Calculated properties

crystal & symmetry & case & theory & remark & result \\
\hline
PtHf6Te2 & P31m, trigonal & neutral antisite Te on the Hf sublattice (11-fold site), 27 atoms/cell & DFT-LDA & - & density of states within about 0.4 eV of the Fermi energy 0.659 states/eV per atom \\
LaRh2ZnSi & P4/nmm & - & r2SCAN+rVV10+SOC & - & density of states within about 0.4 eV of the Fermi energy 0.419 states/eV per atom \\
Ti3C2As & P63/mmc, hexagonal & neutral interstitial As, 48 atoms/cell & HSEsol & - & density of states within about 0.4 eV of the Fermi energy 0.287 states/eV per atom \\
Sn2La6Te3S & P-1, triclinic & substitutional K on the La site (next to 2 S, 1 Sn and 3 Te), 1 out of 18 & HSE06 hybrid DFT & - & density of states within about 0.4 eV of the Fermi energy 0.285 states/eV per atom \\
Ti2AlC MAX phase & P63/mmc & W substituting for Al, 1 in 8 & mTASK & - & density of states within about 0.4 eV of the Fermi energy 0.475 states/eV per atom \\
ZrLaGe & I4/mmm, tetragonal & neutral vacancy on the La sublattice, 30 atoms/cell & vdW-DF-cx & - & density of states within about 0.4 eV of the Fermi energy 1.152 states/eV per atom \\
AlCu2Hf & P63/mmc, hexagonal & neutral interstitial Cu, 32 atoms/cell & DFT (PBEsol) & - & density of states within about 0.4 eV of the Fermi energy 0.342 states/eV per atom \\
V3Cr5 & P4/mmm & neutral O interstitial, 32-atom cell & DFT (PBEsol) & - & density of states within about 0.4 eV of the Fermi energy 0.651 states/eV per atom \\
IrTa & Pmma, orthorhombic & substitutional Cu on the Ir site (site 1 of 2), 1 out of 12 & r2SCAN+rVV10 & - & density of states within about 0.4 eV of the Fermi energy 0.720 states/eV per atom \\
Al6CuPt & Pmmm, orthorhombic & substitutional Cd on the Al site (site 1 of 3), 1 out of 24 & optB88-vdW & - & density of states within about 0.4 eV of the Fermi energy 0.372 states/eV per atom \\
Al2Tm & Fd-3m, cubic & - & HSE12s & doubtful: the cells may be in different spin or electronic states, so their differences needn't come from the stated change & density of states within about 0.4 eV of the Fermi energy 1.513 states/eV per atom; spin polarisation near the Fermi level -72.67 % \\
SnTi2 & P63/mmc, hexagonal & substitutional Er on the Sn site, 25% Er doping & MVS & doubtful: the cells may be in different spin or electronic states, so their differences needn't come from the stated change & density of states within about 0.4 eV of the Fermi energy 0.794 states/eV per atom \\
Mg2Rh4SnGe & P4/mmm & neutral Ge-on-Mg antisite (14-fold site), 32-atom cell & HSE06 hybrid DFT & - & density of states within about 0.4 eV of the Fermi energy 0.346 states/eV per atom \\
Au6Pd & P4/mmm, tetragonal & - & r2SCAN+D3(BJ)-ATM & - & density of states within about 0.4 eV of the Fermi energy 0.275 states/eV per atom \\
GaAl31Ti8Hf8 & R3m, rhombohedral & - & DFT (PBEsol) & - & density of states within about 0.4 eV of the Fermi energy 0.433 states/eV per atom \\
Al6Ti7 & R-3m, rhombohedral & neutral vacancy on the Ti sublattice (14-fold site), 52 atoms/cell & r2SCAN+D3(BJ)-ATM & - & density of states within about 0.4 eV of the Fermi energy 0.785 states/eV per atom \\
1T-VSe2 & P-3m1, trigonal & substitutional Sn on the vanadium site, 1 out of 9 & r2SCAN+D3(BJ) & not the ground state; doubtful & density of states within about 0.4 eV of the Fermi energy 0.635 states/eV per atom \\
Ir2TaTi & P4/mmm, tetragonal & substitutional Mo on the Ta site, 1 out of 8 & r2SCAN meta-GGA & - & density of states within about 0.4 eV of the Fermi energy 0.586 states/eV per atom \\
In2AgNb & P4/mmm, tetragonal & substitutional Li on the Ag site, 1 out of 8 & HISS & - & density of states within about 0.4 eV of the Fermi energy 0.211 states/eV per atom \\
Hf2PdNi3Al2 & P-4m2 & neutral Ni-on-Hf antisite, 32-atom cell & HISS & - & density of states within about 0.4 eV of the Fermi energy 0.424 states/eV per atom \\
WFe4Al & F-43m & - & SCAN & - & density of states within about 0.4 eV of the Fermi energy 0.656 states/eV per atom; spin polarisation near the Fermi level 8.72 %; max. atomic spin moment ms 2.190 μB \\
IrRu & P-6m2, hexagonal & substitutional Ni on the Ir site (next to 12 Ir), 25% Ni doping & SCAN & doubtful: the average over energy may be far from the value at the Fermi level itself, and can even change the other way & density of states within about 0.4 eV of the Fermi energy 0.851 states/eV per atom \\
ZnMg4Sr & Pmma, orthorhombic & substitutional Ag on the Mg site (next to 6 Mg, 4 Sr and 2 Zn), 1 out of 16 & HSE06 hybrid DFT & - & density of states within about 0.4 eV of the Fermi energy 0.430 states/eV per atom \\
PtNi2CuAl4 & Pmmm & neutral Cu-on-Ni antisite (site 2 of 2), 32-atom cell & HSE06 hybrid DFT & - & density of states within about 0.4 eV of the Fermi energy 0.231 states/eV per atom \\
A15 V3Pd & Pm-3n & - & r2SCAN meta-GGA & - & density of states within about 0.4 eV of the Fermi energy 1.260 states/eV per atom \\
Ti6PdIn & Pm-3 & Au substituting for Pd, 1 in 4 & DFT-LDA & - & density of states within about 0.4 eV of the Fermi energy 1.280 states/eV per atom \\
In5Y4La & P4/mmm, tetragonal & substitutional Hf on the Y site (site 1 of 2), 1 out of 16 & r2SCAN+SOC & - & density of states within about 0.4 eV of the Fermi energy 0.585 states/eV per atom \\
La2Ca4As3O2 & I4/mmm, tetragonal & neutral interstitial O, 44 atoms/cell & r2SCAN meta-GGA & doubtful & density of states within about 0.4 eV of the Fermi energy 0.149 states/eV per atom \\
Pd12TiLa3 & P4/mmm, tetragonal & - & r2SCAN meta-GGA & - & density of states within about 0.4 eV of the Fermi energy 0.268 states/eV per atom \\
Ir6Hf5Mg & C2/m, monoclinic & substitutional Fe on the Ir site (next to 6 Hf, 4 Ir and 2 Mg), 1 out of 12 & DFT-LDA & - & density of states within about 0.4 eV of the Fermi energy 0.619 states/eV per atom \\
GaRh2Sc4 & R-3m, rhombohedral & - & DFT-LDA & - & density of states within about 0.4 eV of the Fermi energy 0.683 states/eV per atom \\
Y4AsPSe2 & P2/m, monoclinic & substitutional Te on the P site, 1 out of 4 & DFT (PBEsol) & - & density of states within about 0.4 eV of the Fermi energy 0.333 states/eV per atom \\